Simulation summary

compound	symmetry	system	theory	phonon-limited resistivity at 77 K from the Ziman formula (r2SCAN, including any spin-orbit correction) [μΩ-cm]
PtAg2	Immm	spin-orbit: if heavy	the Boltzmann equation for a metal (r2SCAN, scaled by Ziman's formula, with PBEsol's spin-orbit correction)	0.81